Co on Si's site in TaSi2 (P6222) was studied in PBEsol (remark: not checked against measurements; it's magnetic in only some functionals), where its relative formation energy of Co (most stable site = 0) under extreme Ta-rich conditions, at which a native defect forms at no energy cost equals 0.00 eV, its relative formation energy of Co (most stable site = 0) under extreme Si-rich conditions, at which a native defect forms at no energy cost equals 3.24 eV and its relative formation energy of Co (most stable site = 0) at chemical potentials midway between the two limits equals 0.13 eV.
Within r2SCAN, Co on Al's site in RuAl (Pm-3m) (remark: not checked against measurements; it's magnetic in only some functionals) is found to have a relative formation energy of Co (most stable site = 0) under extreme Ru-rich conditions, at which a native defect forms at no energy cost of 0.00 eV, a relative formation energy of Co (most stable site = 0) under extreme Al-rich conditions, at which a native defect forms at no energy cost of 1.35 eV and a relative formation energy of Co (most stable site = 0) at chemical potentials midway between the two limits of 0.40 eV.